* ZrV(PO₄)₂ in #12: r2SCAN+U first-neighbor distance r(P–O) 1.49 Å, first-neighbor distance r(Zr–O) 2.04 Å, first-neighbor distance r(V–O) 2.08 Å
* Ba₂ZrTiS₆ in #166: r2SCAN first-neighbor distance r(Ti–S) 2.39 Å, first-neighbor distance r(Zr–S) 2.49 Å, first-neighbor distance r(Ba–S) 3.47 Å
* ScMg2Ga6 in P6/mmm: r2SCAN minimum Ga–Ga interatomic distance 2.55 Å, first-neighbor distance r(Mg–Ga) 3.00 Å, first-neighbor distance r(Sc–Ga) 3.00 Å
* Ca₄PtGe₃ in #25: r2SCAN first-neighbor distance r(Pt–Ge) 2.47 Å, minimum Ge–Ge interatomic distance 2.58 Å, first-neighbor distance r(Ca–Ge) 3.08 Å, first-neighbor distance r(Ca–Pt) 3.09 Å
* Sc₂Pt₉Ge in #123: r2SCAN first-neighbor distance r(Pt–Ge) 2.78 Å, minimum Pt–Pt interatomic distance 2.78 Å, first-neighbor distance r(Sc–Pt) 2.80 Å
* MgSn₂O₂(PO₄)₂ in #43: r2SCAN first-neighbor distance r(P–O) 1.53 Å, first-neighbor distance r(Mg–O) 1.93 Å, first-neighbor distance r(Sn–O) 1.95 Å
* Sc₃V₂Si₃ in #193: r2SCAN minimum V–V interatomic distance 2.61 Å, first-neighbor distance r(V–Si) 2.68 Å, first-neighbor distance r(Sc–Si) 2.69 Å
* CaGa in #63: r2SCAN minimum Ga–Ga interatomic distance 2.66 Å, first-neighbor distance r(Ca–Ga) 3.13 Å
* RbSeH in #11: r2SCAN+rVV10 first-neighbor distance r(H–Se) 1.47 Å, first-neighbor distance r(Rb–Se) 3.50 Å
* HfTa3C2 in P-3m1: r2SCAN first-neighbor distance r(Ta–C) 2.19 Å, first-neighbor distance r(Hf–C) 2.27 Å
* Mg2MnPd3 in C2/m: r2SCAN first-neighbor distance r(Mg–Pd) 2.70 Å, first-neighbor distance r(Mn–Pd) 2.71 Å
* CuMgV₂O₇ in #13: r2SCAN first-neighbor distance r(V–O) 1.65 Å, first-neighbor distance r(Cu–O) 1.90 Å, first-neighbor distance r(Mg–O) 2.02 Å
* LuRuGa₂ in #11: r2SCAN minimum Ga–Ga interatomic distance 2.50 Å, first-neighbor distance r(Ru–Ga) 2.58 Å, first-neighbor distance r(Lu–Ru) 2.76 Å
* Ba₂AgCo₃F₁₂ in #12: r2SCAN+U first-neighbor distance r(Co–F) 1.80 Å, first-neighbor distance r(Ba–F) 2.50 Å, first-neighbor distance r(Ag–F) 2.52 Å
* Sr₂InBi₄ in #139: r2SCAN+rVV10 minimum Bi–Bi interatomic distance 3.40 Å, first-neighbor distance r(Sr–In) 3.40 Å
* Sr₂Ni₄ZnGe₃ in #115: r2SCAN first-neighbor distance r(Ni–Ge) 2.40 Å, first-neighbor distance r(Ni–Zn) 2.44 Å, first-neighbor distance r(Sr–Ni) 3.20 Å
* LaZn₃In in #67: r2SCAN minimum Zn–Zn interatomic distance 2.46 Å, first-neighbor distance r(Zn–In) 2.74 Å, first-neighbor distance r(La–Zn) 3.21 Å
* TbPaMoO₆ in #102: r2SCAN first-neighbor distance r(Mo–O) 2.03 Å, first-neighbor distance r(Pa–O) 2.16 Å, first-neighbor distance r(Tb–O) 2.24 Å
* Cu2MnTi3(PO4)6 in P1: r2SCAN+U first-neighbor distance r(P–O) 1.49 Å, first-neighbor distance r(Ti–O) 1.86 Å, first-neighbor distance r(Mn–O) 1.89 Å, first-neighbor distance r(Cu–O) 2.03 Å
* Cu₂HgI₅ in #1: r2SCAN+U+rVV10 first-neighbor distance r(Cu–I) 2.54 Å, first-neighbor distance r(Hg–I) 2.70 Å
* Cs₂KV₂F₇ in #139: r2SCAN+U first-neighbor distance r(V–F) 2.06 Å, first-neighbor distance r(K–F) 2.91 Å, first-neighbor distance r(Cs–F) 2.98 Å
* NaMo₂(PO₄)₃ in #5: r2SCAN+U first-neighbor distance r(P–O) 1.51 Å, first-neighbor distance r(Mo–O) 1.97 Å, first-neighbor distance r(Na–O) 2.40 Å
* Sc₂PtSe in #63: r2SCAN first-neighbor distance r(Sc–Pt) 2.69 Å, first-neighbor distance r(Sc–Se) 2.74 Å
* Sc₅Ir₆Zn in #71: r2SCAN first-neighbor distance r(Sc–Ir) 2.69 Å, first-neighbor distance r(Ir–Zn) 2.74 Å
* NaLiNb₂Se₄ in #164: r2SCAN first-neighbor distance r(Nb–Se) 2.63 Å, first-neighbor distance r(Li–Se) 2.68 Å, first-neighbor distance r(Na–Se) 2.92 Å
* Ni₂Cu₃Ga₈ in #65: r2SCAN first-neighbor distance r(Ni–Ga) 2.37 Å, first-neighbor distance r(Cu–Ga) 2.52 Å
* C₁₇H₁₇N₃O₂ in #7: r2SCAN+rVV10 first-neighbor distance r(H–N) 1.01 Å, first-neighbor distance r(C–H) 1.08 Å, first-neighbor distance r(C–O) 1.24 Å, first-neighbor distance r(C–N) 1.34 Å, minimum C–C interatomic distance 1.38 Å
* Sc₂Ni₄AlSi₃ in #115: r2SCAN first-neighbor distance r(Ni–Si) 2.20 Å, first-neighbor distance r(Ni–Al) 2.33 Å, first-neighbor distance r(Sc–Ni) 2.90 Å
* LaTa₂Ru₃ in #123: r2SCAN first-neighbor distance r(Ta–Ru) 2.61 Å, minimum La–La interatomic distance 3.16 Å
* Ti2CrAu in P4/mmm: r2SCAN first-neighbor distance r(Ti–Cr) 2.62 Å, first-neighbor distance r(Ti–Au) 2.81 Å
* AgGaAl in #107: r2SCAN first-neighbor distance r(Ag–Al) 2.82 Å, first-neighbor distance r(Ga–Al) 2.86 Å
* Mg6RhPd in I4/mmm: r2SCAN first-neighbor distance r(Mg–Pd) 2.70 Å, first-neighbor distance r(Mg–Rh) 2.70 Å, minimum Mg–Mg interatomic distance 2.99 Å